Calculated properties

With PBE+U, we obtain for Sr₄LaMn₅O₁₅ (C2/m, monoclinic) a magnetic moment per atom of 0.64 Bohr magnetons per atom. Calculations on Fe₃O₅ (Amm2, orthorhombic) (+3% shear deformation between [010] and [100]) with PBE yield a magnetic moment per atom of 0.81 Bohr magnetons per atom. With r2SCAN, we obtain for MnFePtNi₅ (Immm, orthorhombic) (uniaxial strain ∥ [001]: +2%) a magnetic moment per atom of 1.33 Bohr magnetons per atom. With PBE+U, we obtain for Mn2ZrTiO6 (R3) (+1.5% uniaxial strain along [1-100]) a magnetic moment per atom of 0.00 Bohr magnetons per atom. With r2SCAN+rVV10, we obtain for MoReTe₄ (P6̄m2, hexagonal) a magnetic moment per atom of 0.16 Bohr magnetons per atom. With PBE, we obtain for FeCoPt3Ni3 (Pmm2) a magnetic moment per atom of 1.03 Bohr magnetons per atom. Calculations on AsMn₂SbO₆ (R3m, rhombohedral) with LDA+U yield a magnetic moment per atom of 0.80 Bohr magnetons per atom. With PBE, we obtain for hcp Co (P63/mmc) a magnetic moment per atom of 1.58 Bohr magnetons per atom. Experimentally, Co (P63/mmc) has a saturation moment per atom of 1.7 μB (bulk).